r²SCAN on r²SCAN+rVV10 geometries gives a surface Si atom (bonded to H and 3 N; 0.2 Å below the adsorbate-free surface's top heavy atom) beside reacted SiH3(NMe2) (split into C2H8NSi (on N and Si) and H (on Si)) on bare (0001) face of beta-Si3N4 (adsorbate coverage of 0.67 per nm²) (remark: the surface is metastable, as it has a lower form; other products may be lower) a Q_Bader of Si (ground state) of 2.96 e and a Bader atomic charge q(Si) in the core-hole final state, hole charge counted of 2.68 e.

DFT (PBEsol) gives anti-site disordering in AlZr (Cmcm) (S_LRO = 0.00, versus 1 for the ordered crystal and 0 for random site occupancy) (remark: the lattice partly rebuilt itself on relaxing; a cell changed shape, which a film might not allow) a ρ_calc of 5.09 g cm⁻³ and a volume change relative to the perfect crystal with the same number of lattice sites (uncertainty at least 0.5 percentage points) of 0.5 %.